Simulation summary

According to r2SCAN meta-GGA, ScNbC2 (R-3m) has a heat of formation of -0.7 eV per atom.
At the HSE06 hybrid DFT level, MnGaO3 (Cmcm) shows a calculated minimum vertical gap between the valence and conduction bands of 3.02 eV.
At the r2SCAN meta-GGA level, Sc2Mg3Pt4 (C2/m) shows an Im ε_inter at ħω = 0.5 eV of 66, an Im ε_inter at ħω = 0.75 eV of 59, an Im ε_inter at ħω = 1 eV of 53, an Im ε_inter at ħω = 1.25 eV of 45, an Im ε_inter at ħω = 1.5 eV of 25 and an Im ε_inter at ħω = 2 eV of 14.
According to r2SCAN+rVV10, C4H5IN4O2 (P-1) has a hydrostatic pressure coefficient of the energy gap of -168 meV/GPa, a calculated hydrostatic deformation potential of the gap (dE_g/dlnV) of 2.14 eV, a calculated volume deformation potential of the minimum direct band gap of 1.85 eV and a bulk modulus −V(∂P/∂V) of 12.8 GPa.
According to r2SCAN meta-GGA, ZrGa2 (Cmmm) has a Fermi-level DOS projected onto Zr 4d orbitals (per eV per Zr atom) of 0.57, a Fermi-level DOS projected onto Ga 4s orbitals (per eV per Ga atom) of 0.023 and a Fermi-level DOS projected onto Ga 4p orbitals (per eV per Ga atom) of 0.14.
According to r2SCAN meta-GGA, filled skutterudite LaFe4P12 has a stiffness matrix element C11 of 346 GPa, a stiffness matrix element C12 of 72.7 GPa and a stiffness matrix element C44 of 126 GPa.
At the r2SCAN+rVV10 shifted to the HSE06 gap level, Cs2NaVS4 (P21/m) shows a calculated blueshift of the absorption onset from the bandgap of 0.07 eV, an absorption threshold for vertical transitions at α = 10 μm⁻¹ of 2.88 eV, a direct optical absorption coefficient α at λ = 589 nm of 0.00 per μm and a theoretical maximum power conversion efficiency of a 0.5 μm thick solar cell from direct absorption of 8.5 %.
According to r2SCAN shifted to the HSE06 gap, KTh2V3O12 (C2/c) has an absorption threshold for vertical transitions at α = 1 μm⁻¹ of 5.00 eV, a calculated blueshift of the absorption onset from the bandgap of 0.05 eV, an absorption threshold for vertical transitions at α = 10 μm⁻¹ of 5.13 eV, a direct optical absorption coefficient α at λ = 589 nm of 0.00 per μm and a theoretical maximum power conversion efficiency of a 0.5 μm thick solar cell from direct absorption of 0.0 %.
According to r2SCAN meta-GGA, SrZn(CO3)2 (R-3) has a calculated minimum vertical gap between the valence and conduction bands of 5.44 eV.
At the r2SCAN meta-GGA level, TaFe4Sn (F-43m) shows a Ta-projected spin moment magnitude from a calculation with spin-orbit coupling of 0.80 Bohr magnetons, a Fe-projected spin moment magnitude from a calculation with spin-orbit coupling of 2.61 Bohr magnetons and a total ms (with SOC) of 8.92 μB per formula unit.
At the r2SCAN meta-GGA level, TlC3ON3 (C2/c) shows a bulk-to-shear modulus ratio of 1.77, a vl of 2.39 km s⁻¹, a speed of sound (transverse waves) of 1.36 km s⁻¹, a mean sound speed of 1.51 km s⁻¹, a characteristic Debye temperature Θ of 178 K and a minimal lattice thermal conductivity (k_min) of 0.45 W/(m K).
At the r2SCAN meta-GGA level, Ag3GeI2F6 (C2/m) shows an unscreened Drude plasma energy of 1.56 eV, a smallest principal Drude plasma energy ħω_p of 1.01 eV, a lowest plasmon energy of 1.34 eV, a width of the transparency window above the plasmon of 0.00 eV, a total solar absorptance of an opaque surface of 84 % and a light transmittance τv of a 10 nm layer of 93 %.
At the r2SCAN+rVV10 level, Cs3Y2NpTe6 (C2/m) shows a VB1–VB2 splitting in the spin channel of the VBM of 0.15 eV.
According to r2SCAN+rVV10, C4H8AgN3S (P21/m) has an average atomic basin volume of silver from Bader analysis of 22.6 Å³, an average atomic basin volume of carbon from Bader analysis of 9.8 Å³, an average atomic basin volume of nitrogen from Bader analysis of 15.5 Å³, an average atomic basin volume of hydrogen from Bader analysis of 5.4 Å³ and an average atomic basin volume of sulfur from Bader analysis of 26.4 Å³.
According to r2SCAN meta-GGA, La2Ir3AgSb4 (P-4m2) has a mean imaginary part of the interband dielectric function from 800 to 2500 nm of 24.
At the HSE06 hybrid DFT level, NaTbSi2O6 (P21/c) (remark: 4f levels left out) shows a calculated band gap of 6.5 eV.
At the r2SCAN meta-GGA level, LaZrIn6 (P4/mmm) shows a closest In–In contact distance of 3.17 Å, a Zr–In nearest-neighbor distance of 3.17 Å and a La–In nearest-neighbor distance of 3.28 Å.
At the r2SCAN meta-GGA level, Hf2Pt3 (I4/mmm) shows an electronic density of states at the Fermi level N(EF) of 0.40 per eV per atom.
According to r2SCAN meta-GGA, VRhSb (F-43m) has a plasma frequency of 2.43 eV, an rms Fermi velocity ⟨v_F²⟩^(1/2) of 2.63 ×10⁵ m/s and a product of resistivity and mean free path of 23.8 ×10⁻¹⁶ Ω m².
At the r2SCAN+rVV10 level, C11H12Cl3N2O2PS (P-1) shows a volume of 12 A^3/atom.
According to r2SCAN meta-GGA, Hg4InBr (P-1) has a Fermi-level DOS projected onto Hg 5d orbitals (per eV per Hg atom) of 0.002, a Fermi-level DOS projected onto In 5s orbitals (per eV per In atom) of 0.023, a Fermi-level DOS projected onto In 5p orbitals (per eV per In atom) of 0.23 and a Fermi-level DOS projected onto Br 4p orbitals (per eV per Br atom) of 0.057.
According to r2SCAN meta-GGA, TiMn2 (P63/mmc) (remark: metallic, and in good metals electrons carry most of the heat) has a bulk-to-shear modulus ratio of 0.94, a vl of 5.86 km s⁻¹, a speed of sound (transverse waves) of 3.89 km s⁻¹, a mean sound speed of 4.25 km s⁻¹, a characteristic Debye temperature Θ of 523 K and a minimal lattice thermal conductivity (k_min) of 1.3 W/(m K).
At the r2SCAN meta-GGA level, Sc3Ru2Ir (P-3m1) shows a calculated band gap of 0.0 eV.
At the r2SCAN meta-GGA level, NbFe2Ir (P4/mmm) shows an Im ε_inter at ħω = 0.5 eV of 58, an Im ε_inter at ħω = 0.75 eV of 43, an Im ε_inter at ħω = 1 eV of 38, an Im ε_inter at ħω = 1.25 eV of 39, an Im ε_inter at ħω = 1.5 eV of 38 and an Im ε_inter at ħω = 2 eV of 33.